Simulation summary

At the optB88-vdW level, Cs2LiRhF6 (P-3m1) (remark: without LO-TO splitting) shows an ω_max(Γ) of 566 1/cm.

At the MACE-MPA-0 (machine-learned potential) level, Mg2Cd2Hg2TeS5 (#5) (uniaxial strain ∥ [010]: -3%) (remark: without LO-TO splitting) shows an ω_max(Γ) of 305 1/cm.